First-principles data

When N substituting for C (site 2 of 7) in Sn2Si6C7Ge (Cm) (1 in 14) is calculated with r2SCAN+SOC, the electronic DOS in a window of about ±0.4 eV centered on the Fermi energy is 0.114 states/eV per atom. When the neutral tin self-interstitial in rhombohedral SrMg2Ag2Sn2 (#166) (28-site supercell) is calculated with MVS, the electronic DOS in a window of about ±0.4 eV centered on the Fermi energy is 0.227 states/eV per atom. When neutral cobalt on the platinum site in tetragonal Fe3Co4Pt (#139) (32-site supercell) is calculated with LDA, the electronic DOS in a window of about ±0.4 eV centered on the Fermi energy is 1.004 states/eV per atom, the spin polarisation of the electronic states near the Fermi level is -59.37 %, the net magnetic moment of the simulation cell (spin only) is 62.74 Bohr magnetons and the highest spin magnetic moment among all atomic sites is 2.777 Bohr magnetons. We ran HSEsol on hexagonal HfZr2N3 (#187) and found that its electronic DOS in a window of about ±0.4 eV centered on the Fermi energy is 0.191 states/eV per atom.